Simulation summary

With PBEsol (partly with r2SCAN force constants) + T-matrix, we obtain for W replacing C (W_C) in 3C-silicon carbide [F4̄3m] (defect charge +2, W relaxes away from the ideal site) (remark: not checked against measurements; the defect's scattering is probably a little low; a charged defect's resonance can depend on the cell's size; from a small supercell, whose images affect the defect strongly) a lowest phonon scattering resonance frequency (sharp or broad) from phase-shift analysis of 3.5 THz.